ZnMe2 adsorbed on bare Ru(0001), intact molecule, surface coverage 0.99 nm^-2 | r²SCAN+rVV10 (remark: at best metastable, as a reacted form is lower in r2SCAN+rVV10) | shortest bond from adsorbate Zn to surface Ru 2.51 Å | largest change in Zn-C bond length on adsorption 0.063 Å